Calculated properties

Compound, System, Theory, Remark, Lower bound on the base-10 logarithm of the uptake rate on Ru(0001) relative to HfO2 at 150 °C, Lower bound on the base-10 logarithm of the uptake rate on Ru(0001) relative to HfO2 at 250 °C, Lower bound on the base-10 logarithm of the uptake rate on Ru(0001) relative to HfO2 at 350 °C, "Upper bound of log_10(r_Ru(0001)/r_HfO2), r = uptake rate, at 150 °C", "Upper bound of log_10(r_Ru(0001)/r_HfO2), r = uptake rate, at 250 °C", "Upper bound of log_10(r_Ru(0001)/r_HfO2), r = uptake rate, at 350 °C"
bare Ru(0001) versus amorphous HfO2 with 6.7 OH per nm², "initial uptake of tetrakis(dimethylamido)hafnium after the inhibitor bis(dimethylamino)dimethylsilane (100 Pa; a full layer wherever it stays), precursor at 10 Pa", transition-state theory on r2SCAN+rVV10 (no better than guessing on published processes), "this method missed its lab check on sticking probabilities; first steps on ideal surfaces, not a film's selectivity; one patch of a glass that a learned potential made; the limits are for a further step that takes 1 s or no time; this approach missed its lab check on selectivity; uptake on HfO2 is rough; uptake on Ru(0001) may be too high", -4.3, -3.4, -2.7, 0.8, 0.9, 0.9